r2SCAN+rVV10 run on Pd2La3KTe3 (P-3m1, No. 164) finished: atomic volume = 31.9 Å^3/atom
the study of a defect (r2SCAN+rVV10, against HSE06's band edges, with one trapped carrier's self-interaction removed) run on Bi14O16(SO2)(SO4)4 (C2), interstitial H finished: defect formation energy at mid-gap under the most favorable growth conditions = 0.15 eV
DFT-HSE06 run on Pa2Pb2O7 (Fd-3m, No. 227) finished: computed band-gap energy = 2.70 eV
r2SCAN+rVV10 run on SnCd14Te16(010) surface (Cm, No. 8) finished: specific surface energy = 0.41 J/m^2